- lithium metavanadate (space group #60): r²SCAN formation energy per atom -2.52 eV/atom
- HfO13Pb4Sn2Te (space group #4): r²SCAN atomic volume 14.5 A^3/atom
- rhodium(III) oxide (space group #60), carriers: holes: HSE06 without spin-orbit coupling, averaged at 300 K, over all directions direction-averaged hole mass mh* from HSE06 without SOC 2.83 m_0
- MnTiO4 (space group Cmmm): r2SCAN+U formation energy per atom -2.56 eV/atom
- Sn5SeS4 (space group Ama2), temperature: 300: Boltzmann equation in PET-MAD, on a structure that the potential relaxed and DFT didn't MLIP-BTE fraction of phonon thermal conductivity arising from intermode tunneling at 300 K 17.88 %, relative weight of the four-phonon channel in the scattering of phonons that carry heat, from MLIP-based Boltzmann transport at 300 K 7.1 %, Λ50 at 300 K (phonon BTE, MLIP) 18.7 nm, a-axis lattice thermal conductivity at 300 K (BTE, machine-learned potential) 2.24 W/m·K, lattice thermal conductivity along the b axis at 300 K from the Boltzmann transport equation with a machine-learning potential 0.64 W/m·K, lattice thermal conductivity along [001] at 300 K obtained by solving the BTE with MLIP force constants 1.78 W/m·K
- Ca6N14Ta7 (space group #148), (0001) face: GGA-PBEsol work function Φ 2.92 eV
- MgSSe2Zn2 (space group #156), (11-20) face: r²SCAN surface energy 0.51 J/m2
- InNb6Si (space group #200): r²SCAN K0 173 GPa